Calculated properties

BaTi3(BO3)4 [C2] was studied in r²SCAN+U, where its mean phonon frequency (Ba) equals 116 cm-1, its mean phonon frequency (Ti) equals 288 cm-1, its mean phonon frequency (B) equals 879 cm-1 and its mean phonon frequency (O) equals 488 cm-1.

Within r²SCAN+rVV10, MnTb<sub>7</sub>Br<sub>12</sub> [R-3, no. 148] is found to have a mean phonon frequency of 108 cm-1, a Debye temperature of the mean phonon frequency of 207 K, a widest phonon gap of 37 cm-1, a zero point energy of 20.0 meV/atom and an isochoric specific heat at 298 K of 0.228 J/(g K).

pyrite-type platinum diphosphide [Pa-3, no. 205] was studied in r2SCAN, where its mean phonon frequency (Pt) equals 158 cm-1 and its mean phonon frequency (P) equals 375 cm-1.

Within r2SCAN, wadsleyite (Mg2SiO4) [Imma] is found to have a mean phonon frequency (Mg) of 350 cm-1, a mean phonon frequency (Si) of 577 cm-1 and a mean phonon frequency (O) of 515 cm-1.